Computed values

crystal & space group & method & result \\
\hline
Ta$_{2}$Te$_{3}$Se & No. 187 & r²SCAN+rVV10 & abs(m$_{spin}$) on Ta (SOC) 0.31 Bohr magnetons; net spin moment μ$_{S}$ from a spin-orbit calculation 1.09 μB per formula unit \\
RhInSbO$_{6}$ & No. 163 & r²SCAN & (ρλ)_max (worst transport axis) 71.0 ×10⁻¹⁶ Ω m²; transport spin polarisation -100 % \\
ZnAgCaSr & No. 38 & r²SCAN & Fermi-level density of states 0.62 per eV per atom \\
CuTmGe & No. 194 & r²SCAN & atomic volume 18.2 Å³ per atom \\
TiKCsSe$_{3}$ & No. 12 & r²SCAN+rVV10 & mean net atomic charge of Cs from Bader analysis 0.80 e; mean net atomic charge of K from Bader analysis 0.83 e; mean net atomic charge of Ti from Bader analysis 1.67 e; mean net atomic charge of Se from Bader analysis -1.10 e \\
C$_{16}$H$_{48}$Si$_{8}$ & No. 2 & r²SCAN+rVV10 & ratio of bulk modulus to shear modulus 1.97; compressional wave velocity 3.51 km/s; transverse sound velocity 1.93 km/s; mean sound velocity v$_{m}$ 2.15 km/s; Debye temperature 300 K; minimum lattice thermal conductivity 0.90 W m⁻¹ K⁻¹ \\
Ba5Pt2Au & Cmcm & r²SCAN & Ba 5d projected DOS at the Fermi level (states/eV per Ba atom) 0.41; Pt 5d projected DOS at the Fermi level (states/eV per Pt atom) 0.032; Au 5d projected DOS at the Fermi level (states/eV per Au atom) 0.013 \\
Cu$_{3}$SiS$_{4}$ & No. 31 & r²SCAN & ratio of absorption cross-section to particle volume for a small sphere suspended in water at wavelengths of 400 to 700 nm 1.7 μm²/μm³; ratio of absorption cross-section to particle volume for a small sphere suspended in water at wavelengths of 700 to 1350 nm 15 μm²/μm³ \\